Compound & Space group & Case & Theory & Result \\
\hline
CuP$_{3}$Si$_{2}$(11$\bar{2}$0) slab & #156 & 7.5 Å film & GGA-PBE & average distance from each atom to its closest neighbor 2.235 angstrom; film thickness (nucleus to nucleus) 6.354 angstrom; closest atom–atom distance 2.146 angstrom \\
CoFe(010) slab & #65 & 4.0 Å film & GGA-PBEsol & average distance from each atom to its closest neighbor 2.355 angstrom; film thickness (nucleus to nucleus) 2.034 angstrom; closest atom–atom distance 2.296 angstrom \\
MoPBr & P63mc & sheet, 1 layer & PBE+D3(BJ) & average distance from each atom to its closest neighbor 2.509 angstrom; vertical height h between the lowest and highest atoms 3.443 angstrom; length of lattice vector a 3.216 angstrom \\
CHf$_{2}$N(110) slab & #123 & 9.1 Å film & GGA-PBEsol & average distance from each atom to its closest neighbor 2.204 angstrom; film thickness (nucleus to nucleus) 6.974 angstrom; closest atom–atom distance 2.115 angstrom \\
Sb4SeTe5 & C2/m & sheet, 1 layer & rev-vdW-DF2 & average distance from each atom to its closest neighbor 3.013 angstrom; vertical height h between the lowest and highest atoms 7.450 angstrom; length of lattice vector a 4.234 angstrom; lattice constant b 7.335 angstrom \\
BeS$_{3}$SeZn$_{3}$(11$\bar{2}$0) slab & #156 & 7.5 Å film & GGA-PBEsol & average distance from each atom to its closest neighbor 2.208 angstrom; film thickness (nucleus to nucleus) 6.343 angstrom; closest atom–atom distance 2.039 angstrom \\
In$_{2}$Ni$_{3}$Sb$_{2}$(001) slab & #12 & 9.9 Å film & r²SCAN & average distance from each atom to its closest neighbor 2.520 angstrom; film thickness (nucleus to nucleus) 7.921 angstrom; closest atom–atom distance 2.448 angstrom \\
BInP$_{2}$(11$\bar{2}$0) slab & #160 & 3.7 Å film & GGA-PBE & average distance from each atom to its closest neighbor 2.050 angstrom; film thickness (nucleus to nucleus) 2.700 angstrom; closest atom–atom distance 1.875 angstrom \\